First-principles data

Q: What does PBE give for Al4N3F3 (space group C2) (+2% biaxial strain in the (001) plane)?
A: The V/N is 10.3 Å³ per atom.

Q: What does WC give for rhombohedral ScAlN$_{2}$ (space group R$\bar{3}$m)?
A: The V/N is 9.8 Å³ per atom.

Task: estimate the HSE06 result for orthorhombic TiVO$_{4}$ (space group Pmn2$_{1}$).
Answer: maximum site-projected spin moment 0.807 Bohr magnetons

Task: estimate the PET-OMat-S (machine-learned potential) result for a 2D sheet of Al$_{2}$SeS (+3% biaxial strain in its plane).
Answer: strain energy 14.87 meV/atom and average in-plane stress σ$_{2D}$ (+ tensile, − compressive) 2.527 N/m